Q: What does r2SCAN+U+V give for Mn$_{2}$FeOF$_{5}$ (P-42$_{1}$m) (element: Mn)?
A: The average linear-response Hubbard U (r2SCAN) is 5.37 eV and the mean linear-response V (metal–ligand, r2SCAN) is 1.19 eV.

Task: estimate the r2SCAN+U+V result for Mn$_{2}$CrF$_{6}$ (P4$_{2}$/mnm) (element: Cr).
Answer: average linear-response Hubbard U (r2SCAN) 6.07 eV and mean linear-response V (metal–ligand, r2SCAN) 1.43 eV

Task: estimate the r2SCAN+U+V result for CuNiF$_{5}$ (C2) (element: Cu).
Answer: average linear-response Hubbard U (r2SCAN) 5.82 eV and mean linear-response V (metal–ligand, r2SCAN) 0.76 eV

Q: What does r2SCAN+U+V give for Ba$_{2}$Fe$_{2}$O$_{5}$ (I-42m) (element: Fe)?
A: The average linear-response Hubbard U (r2SCAN) is 5.60 eV and the mean linear-response V (metal–ligand, r2SCAN) is 1.31 eV.

Q: What does r2SCAN+U+V give for Mn2CrCl6 (Pnnm) (element: Cr)?
A: The average linear-response Hubbard U (r2SCAN) is 5.54 eV and the mean linear-response V (metal–ligand, r2SCAN) is 0.33 eV.

Q: What does r2SCAN+U+V give for CdFeS$_{2}$ (P-4m2) (element: Fe)?
A: The average linear-response Hubbard U (r2SCAN) is 5.94 eV and the mean linear-response V (metal–ligand, r2SCAN) is 0.35 eV.

Task: estimate the r2SCAN+U+V result for tetragonal KCrF$_{3}$ (element: Cr).
Answer: average linear-response Hubbard U (r2SCAN) 6.30 eV and mean linear-response V (metal–ligand, r2SCAN) 1.56 eV

Q: What does r2SCAN+U+V give for TiOCl (Pmmn) (element: Ti)?
A: The average linear-response Hubbard U (r2SCAN) is 4.58 eV and the mean linear-response V (metal–ligand, r2SCAN) is 0.62 eV.

Task: estimate the r2SCAN+U+V result for MgCoMnF6 (P42nm) (element: Mn).
Answer: average linear-response Hubbard U (r2SCAN) 4.49 eV and mean linear-response V (metal–ligand, r2SCAN) 1.25 eV

Q: What does r2SCAN+U+V give for Co2TeO6 (P42/mnm) (element: Co)?
A: The average linear-response Hubbard U (r2SCAN) is 7.85 eV and the mean linear-response V (metal–ligand, r2SCAN) is 1.26 eV.

Q: What does r2SCAN+U+V give for BiMnO2Br (P4mm) (element: Mn)?
A: The average linear-response Hubbard U (r2SCAN) is 5.97 eV and the mean linear-response V (metal–ligand, r2SCAN) is 0.82 eV.

Task: estimate the r2SCAN+U+V result for MgFe$_{3}$B$_{8}$O$_{16}$ (C2) (element: Fe).
Answer: average linear-response Hubbard U (r2SCAN) 6.28 eV and mean linear-response V (metal–ligand, r2SCAN) 0.73 eV